Simulation summary

crystal & symmetry & functional & remark & result \\
\hline
C$_{12}$H$_{8}$CdN$_{8}$S$_{2}$ & P-1 & r²SCAN+rVV10 & - & theoretical VBM–CBM gap 3.4 eV \\
MgCu2Zn3 & Cmcm & r2SCAN & - & mean net atomic charge of Mg from Bader analysis 1.54 e; mean net atomic charge of Cu from Bader analysis -0.66 e; mean net atomic charge of Zn from Bader analysis -0.07 e \\
Hf4GaP & I422 & r2SCAN & - & V/N 19 A^3/atom \\
Y$_{12}$Co$_{6}$Pt & Im-3 & r2SCAN & - & formation energy from the elements -0.2 eV atom⁻¹ \\
Y$_{2}$PdAuGa$_{4}$ & Amm2 & r2SCAN & - & formation energy from the elements -0.8 eV atom⁻¹ \\
Co3Be2Si & P-3m1 & r2SCAN & - & resistivity × MFP, worst axis 11.8 ×10⁻¹⁶ Ω m² \\
Hf6Ru5Rh & Immm & r2SCAN & - & electric field gradient V$_{zz}$ at Rh -1.54 ×10²¹ V/m²; η$_{Q}$(Rh) 0.13 \\
Sr4Mg3Rh2 & C2/m & r2SCAN & - & reflectivity (450 nm) 44 %; reflectivity (550 nm) 50 %; reflectivity (633 nm) 54 %; reflectivity (650 nm) 56 % \\
Ca$_{2}$Rh$_{4}$CuAs$_{3}$ & P-4m2 & r2SCAN & - & formation energy from the elements -0.8 eV atom⁻¹ \\
Cs$_{2}$MgU$_{2}$S$_{6}$ & C2/m & r²SCAN+rVV10 & - & S 3p-band center vs. E$_{F}$ (occupied states) -3.18 eV \\
Cs$_{2}$MgSn & Cmcm & r2SCAN & - & hole eff. mass (a direction) 1.5 m₀; hole effective mass along the c axis 2.8 m₀; hole effective mass along b 3.3 m₀ \\
Nb$_{2}$NiTe$_{5}$ & Cmcm & HSE06 & - & theoretical VBM–CBM gap 0.0 eV \\
Rb3NaTi2Cl9 & Cm & HSE06 & - & theoretical lowest direct bandgap 0.91 eV \\
La6ZnSb15 & Imm2 & r²SCAN+rVV10 & - & per-atom electron population of the occupied Sb(5s) states 1.7; Sb 5s-band center vs. E$_{F}$ (occupied states) -9.06 eV; per-atom electron population of the occupied Sb(5p) states 3.4; Sb 5p-band center vs. E$_{F}$ (occupied states) -2.50 eV \\
C$_{13}$H$_{11}$Cl$_{2}$CuN$_{3}$OS & P-1 & HSE06 & - & size of the largest magnetic moment inside any copper atomic sphere 0.64 μ_B \\
Tl3Hg2USe6 & C2/m & r²SCAN+rVV10 & - & V/N 29 A^3/atom \\
NdNpO$_{4}$ & R-3m & r²SCAN shifted to the HSE06 gap & 4f levels left out & theoretical onset energy in excess of the band gap E$_{g}$ 0.28 eV; direct absorption onset at α = 10 μm⁻¹ 2.91 eV; α$_{dir}$(589 nm) 0.00 per μm; limiting efficiency of a 0.5-micrometre-thick solar cell based on the direct absorption spectrum 9.4 % \\
Cs3AsCl6 & P21/c & HSE06 & - & theoretical lowest direct bandgap 4.43 eV; theoretical band gap in the presence of spin-orbit coupling 4.30 eV; theoretical minimum direct band gap with spin-orbit coupling 4.33 eV \\
EuIr$_{2}$P$_{2}$ & P3$_{2}$21 & r2SCAN & - & in-plane (ab) electron effective mass 1.6 m₀; electron mass parallel to the c-axis 0.63 m₀ \\
Sr$_{2}$PtHfO$_{6}$ & Fm-3m & r2SCAN & - & minimum platinum–oxygen bond distance d$_{min}$ 1.99 Å; minimum hafnium–oxygen bond distance d$_{min}$ 2.04 Å; minimum strontium–oxygen bond distance d$_{min}$ 2.85 Å \\
C$_{16}$H$_{20}$MnN$_{10}$O$_{4}$S$_{2}$ & P-1 & r²SCAN+rVV10 & - & convex hull distance ΔE$_{hull}$ 193 meV atom⁻¹; cohesive energy per atom 4.75 eV atom⁻¹; ρ 1.66 g/cm3 \\
Sr$_{2}$Rh$_{4}$Sb$_{3}$As & P-4m2 & r2SCAN & - & d ln M/d ln V 2.29; K 104 GPa \\
V$_{5}$Zn & Cmmm & r2SCAN & - & largest sphere-integrated spin magnetisation 1.58 μ_B \\
HgAlTeI & P3m1 & r²SCAN+rVV10 & - & ab-plane hole mass 1.3 m₀ \\
Ti$_{6}$FeCo & Amm2 & r2SCAN & - & electric field gradient V$_{zz}$ at Fe 4.14 ×10²¹ V/m²; η$_{Q}$(Fe) 0.10; electric field gradient V$_{zz}$ at Co 6.98 ×10²¹ V/m²; η$_{Q}$(Co) 0.28; magnitude of C$_{Q}$(Co) 70.9 MHz; highest pure quadrupole resonance frequency of cobalt 15.1 MHz \\
LaPt2Al3 & C2/m & r2SCAN & - & per-atom electron population of the occupied Al(3p) states 2.1; Al 3p-band center vs. E$_{F}$ (occupied states) -3.56 eV \\
Sc$_{3}$NiB$_{7}$ & Cmcm & r2SCAN & - & average Bader volume per Sc atom 9.7 Å3; average Bader volume per Ni atom 9.8 Å3; average Bader volume per B atom 9.8 Å3 \\
ScCu$_{5}$Zn$_{2}$ & P4/mmm & r2SCAN & - & real part of the relative permittivity at 633 nm -8.4; imaginary part of the relative permittivity at 633 nm 9.6 \\
NbCoRhZn & F-43m & r2SCAN & - & electronic density of states at the Fermi level N(E$_{F}$) 0.41 per eV per atom \\
Pu$_{2}$Al$_{3}$Ge & R-3m & r2SCAN & - & electronic density of states at the Fermi level N(E$_{F}$) 0.77 per eV per atom \\
Ti$_{4}$TaBi$_{2}$ & I4/mcm & r2SCAN & - & total spin magnetization with SOC 0.42 μB per formula unit \\
YIrAs & I4$_{1}$md & r2SCAN & - & formation energy from the elements -1.1 eV atom⁻¹ \\